Computed values

Within harmonic transition-state theory on optB88-vdW//rev-vdW-DF2, the reaction Ir(CH2CHCH2)(CO)* → Ir(CO)* + CH2CHCH2* on Ir(100) (remark: the same calculation in rev-vdW-DF2 missed its lab check on barriers) is found to have a log10 of the forward rate constant in s⁻¹ at 200 °C of 9.9, a log10 of the forward rate constant in s⁻¹ at 300 °C of 10.5, a log10 of the forward rate constant in s⁻¹ at 400 °C of 10.9 and a base-10 logarithm of the per-site reverse rate constant in s⁻¹ at 300 °C and unit coverages of 9.5.

the reaction Ru(Me-amd)2(CO)2* + O* → Ru(CH3NC(CH3)NCH2)(Me-amd)(CO)2* + OH* on Ru(0001) precovered with 5.0 O per nm² (1.59 nm² cell, Me-amd: N,N'-dimethylacetamidinate) was studied in harmonic transition-state theory on RPBE//rev-vdW-DF2 (remark: may be too fast, as any rise to the separated fragments isn't counted), where its log10 of the forward reaction rate per site in s⁻¹ at unit coverages and 200 °C equals -2.3, its log10 of the forward reaction rate per site in s⁻¹ at unit coverages and 300 °C equals 0.3 and its log10 of the forward reaction rate per site in s⁻¹ at unit coverages and 400 °C equals 2.1.

the elementary step Co(CO)3(NO)* → Co(CO)3* + NO* on CoSi(100) (Co/Si termination) precovered with 12.8 H per nm² (slab area 1.17 × 10⁻¹⁴ cm² per cell) was studied in harmonic transition-state theory on RPBE//rev-vdW-DF2 (remark: the layer rearranges into a higher form than its reference, and a lower one may exist; an adsorbed state may be short-lived; it may split as it lands; only an estimate, as no saddle converged; may be too fast, as any rise to the separated fragments isn't counted; further bonds break past the saddle; the reactant is unbound in this method, so this means little), where its log10 of the forward rate constant in s⁻¹ at 200 °C equals 5.7, its log10 of the forward rate constant in s⁻¹ at 300 °C equals 7.1 and its log10 of the forward rate constant in s⁻¹ at 400 °C equals 8.0.

Within harmonic transition-state theory on rev-vdW-DF2, the elementary step CO2* → CO* + O* at the Si/Ti-terminated (0001) surface of Ti5Si3 (remark: this method missed its lab check on barriers; the program warned about an electronic state; the saddle is mainly another motion than the bond's breaking) is found to have a log10 of the forward rate constant in s⁻¹ at 200 °C of 8.0, a log10 of the forward rate constant in s⁻¹ at 300 °C of 8.8, a log10 of the forward rate constant in s⁻¹ at 400 °C of 9.4 and a log10 of the reactive sticking coefficient at 300 °C of 0.0.

Within harmonic transition-state theory on r²SCAN+rVV10//rev-vdW-DF2, the reaction Hf(NH2)F3* + H* → Hf(NH2)F2* + HF* on the Hf/N-terminated HfN(100) surface (remark: the same calculation in rev-vdW-DF2 missed its lab check on barriers; a lower path, on which other bonds change too, may exist; freeing the products takes more than this barrier; a much lower path may exist; the saddle is mainly another motion than the bond's breaking; a reactant or product has no intact minimum) is found to have a log10 of the forward reaction rate per site in s⁻¹ at unit coverages and 200 °C of -23.2, a log10 of the forward reaction rate per site in s⁻¹ at unit coverages and 300 °C of -16.6 and a log10 of the forward reaction rate per site in s⁻¹ at unit coverages and 400 °C of -12.1.

cleavage of AlCl2* into AlCl* + Cl* on a D0₂₃ ZrAl3(110) slab terminated by Al was studied in harmonic transition-state theory on RPBE//rev-vdW-DF2, where its log10 of the forward rate constant in s⁻¹ at 200 °C equals 10.2, its log10 of the forward rate constant in s⁻¹ at 300 °C equals 10.7, its log10 of the forward rate constant in s⁻¹ at 400 °C equals 11.0 and its base-10 logarithm of the per-site reverse rate constant in s⁻¹ at 300 °C and unit coverages equals 10.8.

Within harmonic transition-state theory on RPBE//rev-vdW-DF2, the elementary step Hf(CH3NCH2)* → CH3NCH2* + Hf* on an Si-terminated HfSi(210) slab (lattice setting b < c < a) (remark: the saddle has no imaginary mode on a rigid slab) is found to have a log10 of the forward rate constant in s⁻¹ at 200 °C of -6.6, a log10 of the forward rate constant in s⁻¹ at 300 °C of -3.4, a log10 of the forward rate constant in s⁻¹ at 400 °C of -1.1 and a base-10 logarithm of the per-site reverse rate constant in s⁻¹ at 300 °C and unit coverages of 10.8.

the reaction CHCCHO* + O* → CHCCO* + OH* on the Rh(100) surface was studied in harmonic transition-state theory on r²SCAN+rVV10//rev-vdW-DF2 (remark: the same calculation in rev-vdW-DF2 missed its lab check on barriers), where its log10 of the forward reaction rate per site in s⁻¹ at unit coverages and 200 °C equals -0.9, its log10 of the forward reaction rate per site in s⁻¹ at unit coverages and 300 °C equals 1.7, its log10 of the forward reaction rate per site in s⁻¹ at unit coverages and 400 °C equals 3.5 and its base-10 logarithm of the per-site reverse rate constant in s⁻¹ at 300 °C and unit coverages equals 1.4.

Within harmonic transition-state theory on RPBE//rev-vdW-DF2, CHCHCHCHCCH(ads) → CHCCHCHCHC(ads) + H(ads) on the Cu(111) surface is found to have a log10 of the forward rate constant in s⁻¹ at 200 °C of 10.4, a log10 of the forward rate constant in s⁻¹ at 300 °C of 10.9, a log10 of the forward rate constant in s⁻¹ at 400 °C of 11.2 and a base-10 logarithm of the per-site reverse rate constant in s⁻¹ at 300 °C and unit coverages of 7.9.

the reaction Cu(hfac)(cod)* → Cu(CF3C(O)CC(CF3)O)(cod)* + H* on Al-terminated θ-CuAl2(001) precovered with 1.6 CH3CH(CH2)CH3 per nm² (1.83 nm² cell, cod: 1,5-cyclooctadiene, hfac: hexafluoroacetylacetonate) was studied in harmonic transition-state theory on optB88-vdW//rev-vdW-DF2 (remark: the same calculation in rev-vdW-DF2 missed its lab check on clean surfaces' barriers; the surface itself rearranges; an adsorbed state may be short-lived; it may split as it lands; the layer has a lower arrangement that the search missed; the layer rearranges into a lower form than its reference; may be too fast, as any rise to the separated fragments isn't counted), where its log10 of the forward rate constant in s⁻¹ at 200 °C equals -7.3, its log10 of the forward rate constant in s⁻¹ at 300 °C equals -3.6 and its log10 of the forward rate constant in s⁻¹ at 400 °C equals -1.0.

Within harmonic transition-state theory on r²SCAN+rVV10//rev-vdW-DF2, the reaction Si2H6* → SiH3SiH2* + H* on Ni/Si-terminated NiSi(111) precovered with 1.7 CH2CHCH2 per nm² (1.16 nm² cell) (remark: the same calculation in rev-vdW-DF2 missed its lab check on clean surfaces' barriers; an adsorbed state may be short-lived; it may split as it lands) is found to have a log10 of the forward rate constant in s⁻¹ at 200 °C of 12.6, a log10 of the forward rate constant in s⁻¹ at 300 °C of 12.3 and a log10 of the forward rate constant in s⁻¹ at 400 °C of 12.2.

HCOOH* dissociation to CHOH* + O* on I/Mo(321) with 5.4 I atoms/nm² (slab area 1.11 × 10⁻¹⁴ cm² per cell) was studied in harmonic transition-state theory on RPBE//rev-vdW-DF2 (remark: the layer rearranges into a higher form than its reference, and a lower one may exist; the reactant is unbound in this method, so this means little), where its log10 of the forward rate constant in s⁻¹ at 200 °C equals 10.4, its log10 of the forward rate constant in s⁻¹ at 300 °C equals 10.9 and its log10 of the forward rate constant in s⁻¹ at 400 °C equals 11.2.